{"formula": "2H-MoTe2", "sg": "P6_3/mmc", "case": "interstitial Al", "xc": "r2SCAN+rVV10", "dNN(Al–Mo) at q = -1 [Å]": 2.40}